DFT results

With r2SCAN+rVV10, we obtain for trigonal GST-147 a percent change of axes for 1 percent of volume (a) of 0.18 and a percent change of axes for 1 percent of volume (c) of 0.64.